cubic RuSi [#221], (112)[-1-11] shear loading, all other σij = 0; r2SCAN; τ_true(γ = 1.4%): 1.79 GPa; τ_true(γ = 3.5%): 4.71 GPa; τ_true(γ = 7%): 10.0 GPa; τ_true(γ = 10.5%): 14.8 GPa; τ_true(γ = 14%): 17.6 GPa
luzonite-type Ga0.75Al0.25As, Au substitutional on Ga (Au_Ga), ordered alloy; DD-RSH-CAM (remark: spin-orbit coupling matters here, and is left out; less sure for a partly filled d or f shell); (1-/2-) level relative to the valence band maximum: 0.83 eV; (1-/2-) level's depth below the conduction band minimum: 1.06 eV
Ni(CH2CHCH2)2 on the Al/Ni-terminated (110) surface of NiAl at an initial CH3 coverage of 6.4 nm⁻², periodic surface cell of 0.94 square nanometres; optB88-vdW//rev-vdW-DF2 (remark: the same calculation in rev-vdW-DF2 missed its lab check on clean surfaces; it binds differently on the clean surface); coverage-induced change in adsorption energy from the clean surface (positive if weaker): 0.20 eV
Al2O3 monolayer (α-In2Se3 prototype), fixed-lattice uniform reversal; PBEsol (remark: not checked against measurements); barrier to ferroelectric switching: 57.99 meV per 5-atom cell
hafnon (HfSiO4), Co substitutional on Hf (Co_Hf), charge -2, spin 3/2, about Cs symmetry, nucleus: O with 1 Si at 1.61 Å, 1 Hf at 2.16 Å and 1 Co at 2.19 Å, 2.19 Å from the atom with the most spin; PBEsol on HSE06 geometries (remark: the sign means little, as η is near 1); ¹⁷O nuclear quadrupole coupling e²Qq/h: 2.64 MHz
GaN, F-Mn pair (F_N–Mn_Ga), spin state with total moment 4 μB for defect charge 0 and 5 μB for defect charge -1; HSE06 (remark: one charge is never the lowest (negative U); may be a broken-symmetry spin state; it has rearranged away from the named sites; such values missed their lab check); E(q = 0, Req of q = -1) − E(q = 0, Req of q = 0): 1.27 eV; Huang–Rhys factor in charge state 0, starting from the geometry of charge state -1: 61; energy of the effective phonon mode at charge 0, 1D configuration coordinate for the 0/-1 transition: 19 meV; energy of the effective phonon mode at charge -1, 1D configuration coordinate for the 0/-1 transition: 22 meV; PL band width W(0 K) for hole capture by the -1 state: 0.42 eV
zincblende ZnS [#216], vacancy-H pair (V_Zn–H_i), charge -1, atom: S with 3 Zn at 2.26 to 2.27 Å, 2.2 Å from the defect; PBEsol ΔSCF on r2SCAN geometries (remark: such values missed their lab check, which had only other elements); binding-energy shift of the S 2p photoemission peak from its position in the defect-free material: -1.08 eV
4H-SiC, Ge-vacancy pair (Ge_Si–V_Si), Si(k) and Si(k) sites, total magnetization 2 μ_B (q = -2) and 1 μ_B (q = -3); r2SCAN (remark: the spin is unsure; the pair isn't bound at some charges; this method missed its lab check); (2-/3-) level relative to the valence band maximum: 2.37 eV; (2-/3-) level's depth below the conduction band minimum: 0.24 eV
thermal ALD of Ni on Ni(111) from Ni(CH2CHCH2)Cp, then chd, doses: 10 Pa for 2 s then 100 Pa for 10 s, with 5 s purges, chd: 1,3-cyclohexadiene; a mean-field microkinetic model on RPBE//rev-vdW-DF2 (worse than guessing on published processes) (remark: this model missed its lab check; the model has no sink for the precursor's carbon, so any that stays limits growth; no growth of Ni; that may be false, as this functional puts deposition too far uphill); net Ni growth per cycle at 100 °C: 0.00 atoms/nm²; net Ni growth per cycle at 200 °C: 0.00 atoms/nm²; net Ni growth per cycle at 300 °C: 0.00 atoms/nm²; net Ni growth per cycle at 400 °C: 0.00 atoms/nm²
amorphous In-Ga-Zn-O (In:Ga:Zn = 1:3:6), Ga atom (bonded to 4 O; 2.59 Å from the defect) at interstitial H (charge -1; as a hydroxyl; nearest metals Zn at 2.4 Å, In at 2.6 Å, Ga at 2.6 Å, Ga at 2.6 Å and Zn at 2.7 Å); r2SCAN (remark: such values missed their lab check; a learned potential made the glass; metals trap two of the electrons, and in HSE06 such forms are almost never as stable as charge +1); quadrupole interaction constant C_Q of the ⁷¹Ga nucleus: -7.5 MHz; quadrupolar asymmetry parameter ηQ: 0.78
tetragonal MoSi2 [#139], cleavage along a (001) plane doped with Al at Mo sites, C11b structure, 2.44 Al per nm² or 1 per 4 primitive cells of the plane, charge-neutral cell, cleaved between atomic planes 1.33 Å apart, Si-terminated on both sides; r2SCAN (remark: not checked against measurements); change in rigid work of separation per Al atom relative to the pure crystal: -1.81 eV; critical cleavage stress σc for rigid separation: 31.9 GPa; change in peak cohesive stress (σ_max − σ_max,pure)/σ_max,pure: -9.8 %
gaseous Zr(OMe)3, name: trimethoxozirconium; binary-encounter-Bethe (BEB) theory on G0W0 levels//ωB97X-D3(BJ) (remark: not checked against measurements); total electron-impact ionization cross section at 8 eV: 0.472 Å²; total electron-impact ionization cross section at 10 eV: 0.906 Å²; total electron-impact ionization cross section at 12 eV: 1.97 Å²; total electron-impact ionization cross section at 15 eV: 3.87 Å²; total electron-impact ionization cross section at 20 eV: 8.08 Å²; total electron-impact ionization cross section at 30 eV: 13.9 Å²
the reaction MoO2I* → MoO2* + I* on Si-terminated Mo5Si3(110); RPBE//rev-vdW-DF2 (remark: an earlier saddle may be higher; no saddle, and the path may rise further); proposed-path barrier height above the adsorbed initial state: 0.08 eV
OH-terminated α-cristobalite SiO2(101) with 4.9 OH nm⁻² as single silanols, reaction O-Zr(NEtMe)3* → O-ZrH(NEtMe)2* + MeN=CHMe (β-hydride elimination; following O-H* + Zr(NEtMe)4 → O-Zr(NEtMe)3* + HNEtMe; the grafted Zr is bonded to one O and one OH of the surface), computational cell spanning 1.63 nm^2; r2SCAN+rVV10; position of the slab's highest filled level on the vacuum scale prior to the reaction step: -4.76 eV; lowest unoccupied energy level of the starting slab with respect to vacuum: -1.18 eV; μz(TS) − μz(initial surface) per cell with z pointing out of the surface: 0.28 e Å
rhenium cluster (n = 3) on a bare TaC(100) substrate, most favorable lying-down configuration; r2SCAN+rVV10; minimum Re–Re distance within the cluster: 2.45 angstrom; minimum distance to surface C atoms: 1.89 angstrom; cluster charge by Bader (QTAIM) partitioning: -0.56 e; μ_spin(cluster), Hirshfeld: 0.0 μB; adhesion energy from a single-point free-cluster reference at the supported geometry (positive if bound): 11.84 eV
amorphous InGaO_x (In/Ga = 2/1), Ga atom (bonded to 4 O; 3.98 Å from the defect) at an O vacancy (charge +2; the missing O was bonded to 4 In; nearest metals In at 2.3 Å, In at 2.3 Å, In at 2.5 Å, In at 2.7 Å and Ga at 3.8 Å); HSE06 on r2SCAN geometries (remark: such values missed their lab check; a learned potential made the glass); quadrupole interaction constant C_Q of the ⁷¹Ga nucleus: -16.0 MHz
amorphous In-Ga-Zn-O (In:Ga:Zn = 2:3:1), In atom (bonded to 6 O; 3.83 Å from the defect) at interstitial H (charge -1; as a hydroxyl; nearest metals Ga at 2.3 Å, Ga at 2.3 Å, Ga at 2.7 Å, In at 2.8 Å and In at 2.9 Å); HSE06 on r2SCAN geometries (remark: such values missed their lab check, which had only other elements; a learned potential made the glass; metals trap two of the electrons, and in HSE06 such forms are almost never as stable as charge +1); ¹¹⁵In NMR quadrupolar coupling parameter C_Q: -253 MHz
amorphous InGaO_x (In/Ga = 1/5), O atom (bonded to 1 In and 2 Ga; 3.66 Å from the defect) at interstitial H (charge +1; as a hydroxyl; nearest metals Ga at 2.3 Å, Ga at 2.5 Å, Ga at 2.7 Å, In at 2.9 Å and In at 3.1 Å); LAK on r2SCAN geometries (remark: such values missed their lab check; a learned potential made the glass); oxygen-17 quadrupolar coupling C_Q: 4.62 MHz
bare Co(0001), O atom (bonded to H and O, and to Co of the surface) of intact adsorbed H2O2, coverage 1.19 per nm²; PBEsol ΔSCF on r2SCAN+rVV10 geometries (remark: at best metastable, as a reacted form is lower); EB(O 1s) (EF = 0, calibrated to one experimental line): 532.90 eV
amorphous In-Ga-Zn-O (In:Ga:Zn = 2:1:3), O atom (bonded to 1 In, 1 Ga and 2 Zn; 2.36 Å from the defect) at an O vacancy holding two H (charge +2; as one H on metal and a hydroxyl; the missing O was bonded to 3 In and 1 Zn; nearest metals In at 2.1 Å, In at 2.1 Å, Zn at 2.5 Å, In at 2.6 Å and Zn at 3.2 Å); r2SCAN (remark: not checked against measurements; a learned potential made the glass; without the cell's charged background, about 0.2 eV higher per unit of positive charge; with the core hole its sign may differ); ΔEB(O 1s, initial state) with respect to the pristine-film O average: 0.20 eV; initial-state ΔBE(O 1s) vs. the same atom without the defect: 0.39 eV
the product complex of the gas-phase protolysis Ir(EtCp)(CO)2 + N2H4 → Ir(NH2NH)(CO)2 + EtCpH, singlet; EtCpH: 1-ethylcyclopentadiene; ωB97X-D3(BJ); ΔS(298 K, 1 bar) relative to separated reactants: -148.1 J/(mol K); net charge of the first reactant fragment from Hirshfeld population analysis: -0.06 e
β-Si3N4, C-C pair (C_Si–C_Si), total magnetization (μB): 1 for q = +1, 0 for q = 0, metastable minimum for q = +1; HSE06 (remark: the pair isn't bound at some charges; such values missed their lab check); E(q = +1, Req of q = 0) − E(q = +1, Req of q = +1): 0.79 eV; Huang–Rhys factor in charge state +1, starting from the geometry of charge state 0: 11; energy of the effective phonon mode at charge +1, 1D configuration coordinate for the +1/0 transition: 61 meV; E(q = 0, Req of q = +1) − E(q = 0, Req of q = 0): 0.91 eV; Huang–Rhys factor in charge state 0, starting from the geometry of charge state +1: 12; energy of the effective phonon mode at charge 0, 1D configuration coordinate for the +1/0 transition: 66 meV
TeO2 in non-crystalline form, reaction Te-O + H2O → Te-OH + H-O of one molecule with one Te-O bond, one site picked for a low TS, d(Te–O) = 2.13 Å, CN(attacked Te) = 4 O, CN(leaving O) = 2 Te, θ(Te–O–Te) = 112°, pre-reactive complex; r2SCAN+rVV10 (remark: a learned potential made the glass; other bonds change too); r(Te_attacked–O_leaving): 2.44 angstrom; distance between the attacked Te and the O of the molecule: 3.43 angstrom; separation between the incoming molecule's O and the transferred H: 1.01 angstrom; O(leaving)–H(transferred) distance: 1.66 angstrom
Si(111) terminated with one H per outermost Si atom, etch step (*Si)SiI3 + I(g) → *Si• + SiI4(g) (I• breaking the last Si-Si back bond; once the site has reacted with 2 HI), in-plane supercell area: 1.15 nm2; RPBE//r2SCAN+rVV10 (remark: not checked against measurements; other bonds change too; the path was followed in a higher electronic state; without the halogen atom's spin-orbit coupling); ΔE_rxn (separated reactants → adsorbed products, before desorption): -2.21 eV
hydrogen-containing amorphous carbon (36 at.% H, cell formula C96H54), reaction C=C + HBr → C(Br)-CH of one molecule with one C=C bond, at one 1.35 Å bond picked for a low transition state, with the attacked C bonded to 1 H and 2 C, and the double bond's other C to 1 H and 2 C at angles of 118° and 125° to the bond, with the molecule beside it, before it reacts; r2SCAN+rVV10 (remark: the glass is a bond-switching model; the molecule is no longer intact at the start); distance from the attacked C to the double bond's other C: 1.50 Å; distance between the attacked C and the Br of the molecule: 5.47 angstrom; separation between the incoming molecule's Br and the transferred H: 3.69 angstrom; distance from the double bond's other C to the transferred H: 1.09 Å
cubic Y2O3, N substitutional on O (N_O), charge +4, C1 symmetry, local vibrational mode: the highest of 3; RPBE at r2SCAN's lattice (remark: its lab check passed, but had no case like this); harmonic frequency: 1042 1/cm
the reaction Rh(C2H4)2(acac)* → Rh(CH3C(O)CHC(CH2)O)(C2H4)2* + H* on Rh(211) precovered with 1.7 acac per nm², 1.78 nm² cell, acac: acetylacetonate; harmonic transition-state theory on rev-vdW-DF2 (remark: this method missed its lab check on clean surfaces' barriers; any barrier to entering the layer is left out; may be too fast, as any rise to the separated fragments isn't counted); log10 γ (reaction probability per gas-phase collision with the surface, no blocking by the layer, 300 °C): -0.1
ring adsorbate cyclo[CCCH2CHCHCHCHCH] on θ-CuAl2(101) (Al/Cu-terminated); optB88-vdW//rev-vdW-DF2 (remark: the same calculation in rev-vdW-DF2 missed its lab check); formation energy (reference species: CH4(g), H2(g)): 9.12 eV
vapor-phase oxidative addition (OA) step RhCl(CO) + PH3 → RhH(PH2)Cl(CO); ωB97X-D3(BJ); d(P–H) of the broken bond in the product: 2.64 angstrom; Mayer bond order of the broken P-H bond in the product: 0.06; newly formed Rh–P bond distance in the product: 2.25 angstrom; MBO(Rh–P) for the new bond in the product: 1.16; newly formed Rh–H bond distance in the product: 1.50 angstrom; MBO(Rh–H) for the new bond in the product: 0.93
β-Ga2O3 [C2/m], F on O's site next to Zn on Ga's site, charge +1, spin 1/2, on the Ga site with 4 O at a mean 1.84 Å and the O site with 3 Ga at a mean 1.91 Å, about C1 symmetry, nucleus: Ga with 4 O at 1.82 to 1.88 Å, 3.21 Å from the atom with the most spin; HSE06 (remark: the isotropic part lacks core polarization); ⁶⁹Ga isotropic hyperfine coupling: -29.9 MHz; dipolar hyperfine coupling T(⁶⁹Ga) (A∥ = A_iso + 2T): 0.59 MHz
the reaction Ru(CH2CHCHCH2)(CO)3* → Ru(CH2CHCHCH2)(CO)2* + CO* on Ru(0001) precovered with 1.9 CH2CHCHCH2 per nm², 1.59 nm² cell; harmonic transition-state theory on rev-vdW-DF2 (remark: this method missed its lab check on clean surfaces' barriers; a ligand is bound by another atom than usual; may be too fast, as any rise to the separated fragments isn't counted); 200 °C forward rate constant, log10(k/s⁻¹): 7.9; 300 °C forward rate constant, log10(k/s⁻¹): 8.8; 400 °C forward rate constant, log10(k/s⁻¹): 9.5
diamond (C), substitutional N (N_C), spin state with total moment 0 μB for defect charge +1 and 1 μB for defect charge 0; r2SCAN (remark: this method missed its lab check); (1+/0) level relative to the valence band maximum: 2.81 eV; (1+/0) level's depth below the conduction band minimum: 1.55 eV [measured: C (diamond, Fd-3m): defect level below the conduction band 1.7 eV (for N, donor, deep level), defect level below the conduction band 2.2 eV (for N, donor, substitutional, optical ionization energy, approximate, optical absorption)]